| compound | symmetry | method | remark | maximum local magnetic moment [Bohr magnetons] | magnetic polarization J [T] | lowest energy among non-FM spin configurations, referenced to FM [meV per magnetic atom] |
|---|---|---|---|---|---|---|
| EuCl2·2H2O | C2/c, No. 15 | r2SCAN+D3 | the magnetic order is undecided | 6.83 | 0.70 | 0.0 |